Calculated properties

* unpassivated Si(100) p(2×2) surface with buckled dimers, reaction HfCp(NMe2)3 → Hf(C5H5)(NMe2)2* + NMe2* (dissociative adsorption), 1.18 nm² cell: rev-vdW-DF2//r²SCAN+rVV10 (remark: not checked against measurements) adsorption energy of the reactant before it reacts (negative values mean binding) -1.93 eV
* monoclinic zirconium dioxide, Al_Zr–Hf_Zr center, charge 0, spin 1/2, about C1 symmetry, nucleus: Zr with 7 O at 2.03 to 2.33 Å, 2.33 Å from the atom with the most spin: hybrid DFT (HSE06) (remark: a lower, rearranged state exists; the isotropic part is numerically unsure by about 3 MHz; the isotropic part lacks core polarization) ⁹¹Zr isotropic hyperfine coupling constant 9.07 MHz
* alpha-quartz silica, K_i, charge 0, spin 1/2, about C1 symmetry, nucleus: K with 7 O at 2.40 to 2.76 Å, part of the defect, 2.93 Å from the atom with the most spin: hybrid DFT (HSE06) (remark: this charge is never the stable one; the isotropic part lacks core polarization) ³⁹K Axx (principal hyperfine value of smallest magnitude) 2.48 MHz, ³⁹K hyperfine coupling, principal component of middle absolute value 2.50 MHz, ³⁹K hyperfine coupling, principal component largest in absolute value 2.82 MHz
* 4H-SiC (P63mc), interstitial Mo, 4H polytype, charge +2, spin 1, about Cs symmetry, nucleus: Mo with 6 C at 2.13 to 2.30 Å and 6 Si at 2.20 to 2.57 Å, part of the defect and with the most spin: hybrid DFT (HSE06) (remark: not checked against measurements; the ground state is unsure) eQV_zz/h for ⁹⁵Mo -3.48 MHz, EFG asymmetry (Vxx − Vyy)/Vzz 0.60
* pristine (10-10) face of GaN, ordered monolayer of the thiol C6H5F9S (R-SH → RS* + H*, R = 1H,1H,2H,2H-perfluorohexyl, H* on a surface anion): optB88-vdW on rev-vdW-DF2 geometries (remark: not checked against measurements; a small difference, which magnifies errors) grafting energy per additional molecule between grafting densities of 2.03 and 2.43 nm⁻² (negative = favourable) -3.0 eV, grafting energy per additional molecule between grafting densities of 2.43 and 3.04 nm⁻² (negative = favourable) -3.6 eV
* non-crystalline In–Ga–Zn oxide with [In]:[Ga]:[Zn] = 3:1:1, O atom (bonded to 3 In at 2.05 to 2.07 Å), defect-free, quenched sample 5: HSE06 on r²SCAN geometries (remark: such values missed their lab check; a learned potential made the glass) ¹⁷O quadrupolar coupling constant C_Q 5.79 MHz
* cubic gallium arsenide, C_As–Va_As center, net spin 1 μB at charge +1 and 0 μB at charge 0: HISS (remark: one charge is never the lowest (negative U); such values missed their lab check) vertical emission energy for radiative capture of an electron by the defect in charge state +1 0.68 eV, vertical hole photoionization energy of the defect in charge state +1 1.04 eV
* amorphous Ga2O3, Ga atom (bonded to 5 O; to 4 O without the defect; 2.87 Å from the defect) at an O vacancy holding two H (charge +2; as one H on metal and a hydroxyl; the missing O was bonded to 3 Ga; nearest metals Ga at 1.8 Å, Ga at 1.8 Å, Ga at 2.3 Å, Ga at 2.9 Å and Ga at 3.3 Å): DFT (r2SCAN) (remark: not checked against measurements; a learned potential made the glass; without the cell's charged background, about 0.2 eV higher per unit of positive charge; with the core hole its sign may differ) ΔEB(Ga 1s, initial state) with respect to the pristine-film Ga average 0.05 eV, defect-induced initial-state shift in the Ga 1s binding energy of the same atom -0.09 eV
* purple plague (AuAl2) (Fm-3m, cubic), fluorite-type structure, in shear on (001) along [110], other stresses relaxed: DFT (r2SCAN) ΔV/V0 at shear strain γ = 1.4% 0.0 %, ΔV/V0 at shear strain γ = 3.5% 0.0 %, ΔV/V0 at shear strain γ = 7% -0.1 %, ΔV/V0 at shear strain γ = 10.5% -0.1 %
* unpassivated MgO(100) surface, ligand transfer O* + NbCl5 → O-NbCl4* + Cl*, which hands Cl to a top Mg atom (originally bonded to 5 O), 1.41 nm² cell: HSE06-D3(BJ)//r²SCAN+rVV10 (remark: not checked against measurements) ΔE_ads before reaction (negative if bound) -3.18 eV
* gas-phase reaction Ta(N(CH3)2)5 + OH → Ta(CH3NCH2)(N(CH3)2)4 + H2O: ωB97M-V//ωB97X-D3(BJ) (remark: this method missed its lab check on transition metals' reaction enthalpies) enthalpy of reaction at 298 K -124.8 kJ mol⁻¹, reaction Gibbs free energy (T = 100 °C, p = 1 bar) -132.5 kJ mol⁻¹, reaction Gibbs free energy (T = 200 °C, p = 1 bar) -134.7 kJ mol⁻¹, reaction Gibbs free energy (T = 300 °C, p = 1 bar) -137.1 kJ mol⁻¹, reaction Gibbs free energy (T = 400 °C, p = 1 bar) -139.4 kJ mol⁻¹
* gas-phase ion-pair formation e⁻ + YEt2(NH2) → YEt(NH2)⁺ (rearranged) + C2H5⁻ + e⁻: PBE0-D3(BJ)//ωB97X-D3(BJ) (remark: not checked against measurements) thermochemical onset at 0 K 8.22 eV
* isolated Ag adatom at the B-type step (triangular microfacet) on Ti(0001): transition-state theory on r²SCAN+rVV10 with PBEsol's prefactor (remark: this method missed its lab check on barriers; the program warned about an electronic state; only a scale, as the barrier is under 3 kT) on-terrace surface-diffusion hopping rate per path at 25 °C 1e+11 s⁻¹, on-terrace surface-diffusion hopping rate per path at 100 °C 1.8e+11 s⁻¹, on-terrace surface-diffusion hopping rate per path at 250 °C 3.2e+11 s⁻¹, on-terrace surface-diffusion hopping rate per path at 400 °C 4.5e+11 s⁻¹
* β-silicon nitride (P63/m, hexagonal), P_Si–O_i center, net spin 0 μB at charge +1 and 1 μB at charge 0, in a metastable form at charge 0: hybrid DFT (HSE06) (remark: the pair isn't bound at some charges; the carrier changes its orbital on the way; such barriers missed their lab check, and real ones can be far lower) Marcus barrier for electron capture in charge state +1 0.00 eV, classical activation energy for hole capture at charge 0, from the CC diagram 0.88 eV, non-radiative hole-capture barrier by Marcus theory, starting from charge state 0 0.97 eV
* HfSiO4 (I41/amd), La on Hf's site next to La on Hf's site, charge -1, spin 1/2, about C2h symmetry, nucleus: O with 1 Si at 1.61 Å and 2 La at 2.33 to 2.38 Å, with the most spin, mean of 2 alike: PBEsol on HSE06 geometries ¹⁷O hyperfine coupling (Axx + Ayy + Azz)/3 -9.41 MHz, uniaxial hyperfine constant b of the oxygen-17 nucleus (A∥ = a + 2b) -28.7 MHz, Voronoi atomic spin population ρ 0.185 electrons
* zirconium disilicide (ZrSi2) (Cmcm, orthorhombic), Pt_Zr: DFT (r2SCAN) Pt Bader charge -1.60 e, μ(Pt) 0 μ_B, relaxation volume 1.7 Å³, nearest Pt–Si separation 2.30 Å
* IGZO (InGaZnO4) (P2/m, monoclinic), W_In–Zn_Ga center, Ga and Zn ordered in rows, charge 0, spin 1, on the In site with 6 O at a mean 2.19 Å, about Cs symmetry, nucleus: Ga with 5 O at 1.86 to 2.16 Å, 3.6 Å from the atom with the most spin: PBEsol on HSE06 geometries (remark: sensitive to the k-mesh) ⁶⁹Ga quadrupole coupling constant 13.7 MHz, Voronoi atomic spin population ρ 0.001 electrons
* Ru-on-Ru(10-11) thermal ALD with a Ru(C6H6)(η⁴-1,3-C6H8) half-cycle followed by the O3 half-cycle, doses: 10 Pa for 2 s then 100 Pa for 10 s, with 5 s purges, chd: 1,3-cyclohexadiene: a mean-field microkinetic model on RPBE//rev-vdW-DF2 (worse than guessing on published processes) (remark: this model missed its lab check; the model has no sink for the precursor's carbon, so any that stays limits growth; saturation is unsure, as dense layers rebuild the surface; etching; that may be false, as this functional puts deposition too far uphill; etching may be this functional's error) net per-cycle Ru growth at 400 °C -0.51 atoms/nm²
* non-crystalline In–Ga–Zn oxide with [In]:[Ga]:[Zn] = 1:4:1, O atom (bonded to 1 In and 2 Ga at 1.83 to 2.08 Å), defect-free, quenched sample 7: DFT (r2SCAN) (remark: such values missed their lab check; a learned potential made the glass) ¹⁷O quadrupolar coupling constant C_Q 5.08 MHz, electric-field-gradient (EFG) asymmetry η 0.65
* the gas-phase abstraction ReF6 + CH3 → ReF5 + CH3F: r²SCAN-D4//ωB97X-D3(BJ) (remark: the same calculation in ωB97M-V missed its lab check on activation energies; strong spin-orbit coupling is left out) TS enthalpy relative to isolated reactants (triplet surface, T = 298 K) -16.0 kJ mol⁻¹
* missing O atom with S added, near the boundary of amorphous SiO2 on amorphous InGaZnO4, 0.3 Å into the amorphous SiO2 from interface 1: hybrid DFT (HSE06) (remark: one site in one model; the passivant doesn't stay bonded at the defect; its depth differs with its charge) spin-only total magnetic moment of the supercell, charge state +4 0.00 μ_B, minimum bond length at the S atom (S–O bond), charge state +4 1.594 Å, IAO charge on the sulfur atom (q = +4) 0.92 e
* amorphous In-Ga oxide (In:Ga = 1:1), O atom (bonded to 2 In and 1 Ga; to 3 In and 1 Ga without the defect; 1.94 Å from the defect) at an O vacancy (charge +2; the missing O was bonded to 2 In and 1 Ga; nearest metals In at 2.1 Å, In at 2.7 Å, Ga at 3.0 Å, Ga at 3.0 Å and Ga at 3.2 Å): LAK on r²SCAN geometries (remark: such values missed their lab check; a learned potential made the glass; includes a lasting rearrangement of the glass) ¹⁷O quadrupolar coupling constant C_Q 4.49 MHz
* a-InGaO (In:Ga = 1:5), O atom (bonded to 1 In and 3 Ga; 2.73 Å from the defect) at an O vacancy holding two H (charge +2; as one H on metal and a hydroxyl; the missing O was bonded to 3 Ga; nearest metals Ga at 1.9 Å, Ga at 2.2 Å, Ga at 2.3 Å, In at 3.5 Å and Ga at 3.7 Å): LAK on r²SCAN geometries (remark: such values missed their lab check; a learned potential made the glass) ¹⁷O quadrupolar coupling constant C_Q 4.08 MHz
* gaseous OsI3, name: osmium triiodide: binary-encounter-Bethe (BEB) theory on G0W0 levels//ωB97X-D3(BJ) (remark: not checked against measurements) electron-impact TICS at 10 eV 0.591 Å², electron-impact TICS at 12 eV 2.95 Å², electron-impact TICS at 15 eV 7.45 Å², electron-impact TICS at 20 eV 13.2 Å², electron-impact TICS at 30 eV 19.6 Å², electron-impact TICS at 50 eV 23.0 Å²
* Ca at the Σ5 (001) twist GB in bcc Mo, one solute atom per 0.99 nm²: DFT (PBEsol) (remark: the same calculation in r2SCAN missed its lab check) solute binding energy at the most stable site relative to a substitutional site in bulk Mo, negative if bound -0.94 eV
* solid Rh4F20, molecular crystal, space group P21/c, 2 formula units per primitive cell: rev-vdW-DF2 (remark: this method missed its lab check on differences between like compounds; melting and decomposition are ignored; the crystal's vibrations may need more k-points; a free molecule has an imaginary mode; a free molecule's electronic state is unsure; this functional's sublimation energies depend on the pseudopotentials) log10 vapour pressure (Pa) at 50 °C 0.2
* wurtzite ZnO (P63mc), F on O's site next to a vacancy of Zn, net spin 2 μB at charge +1 and 1 μB at charge 0: hybrid DFT (HSE06) (remark: such energies were too low in their lab check) vertical emission energy for radiative capture of an electron by the defect in charge state +1 1.43 eV, vertical hole photoionization energy of the defect in charge state +1 1.11 eV
* cubic (zinc blende) AlN with 12.5 cation% substitutional Mg and compensating N vacancies (4.17% of N sites), stress-free, one quasi-random Al42Mg6N46 cell: r²SCAN+rVV10 (remark: not checked against measurements) energy relative to the wurtzite-type (B4) structure 80.1 meV per formula unit
* splitting of adsorbed SiH2Br2 into adsorbed SiH2Br and one bromine adatom on the silicon-terminated (210) face of HfSi (axis lengths b < c < a): rev-vdW-DF2 (remark: it probably has a faster way to split) dTS(Br-Si), breaking bond 2.78 Å, rigid-slab imaginary frequency at the first-order saddle point, given as a positive number 95 1/cm, net charge on the adsorbate at the saddle point (Bader partitioning) -0.92 e, ZPE correction to Ea,fwd -0.03 eV
* zincblende gallium phosphide, Va_P–H_i center, charge -1, spin 1/2, about Cs symmetry, nucleus: Ga with 1 H at 2.29 Å and 3 P at 2.39 to 2.40 Å, with the most spin: hybrid DFT (HSE06) (remark: the isotropic part lacks core polarization) ⁶⁹Ga A-tensor eigenvalue of least magnitude 2334 MHz, intermediate-magnitude principal value of the ⁶⁹Ga hyperfine tensor 2338 MHz, gallium-69 hyperfine parameter along the principal axis of strongest coupling 2556 MHz
* ClF3/hydroxylated bixbyite In2O3(111), bridging OH density 3.4 nm⁻², coverage 0.56 per nm², reacted: split into OFCl (with O from the surface, unbound) and 2 × F (on In), 2 Cl-F bonds opened: HSE06-D3//r²SCAN+rVV10 (remark: not checked against measurements; other products may be lower) reactive adsorption energy from the gas (negative if exothermic) -3.07 eV
* silicon dangling bond with two O back-bonds and one Si back-bond near the SiO2/Si(111) interface, 1.4 Å into the amorphous SiO2 from interface 1, total charge 0, reaction: Si• + HCl → Si-Cl + H: LC-ωPBE (remark: one path at one site in one model; the released atom ends up bonded, not free; an end point may not be fully relaxed; more than one step, with one saddle converged; not checked against measurements) reverse barrier 1.72 eV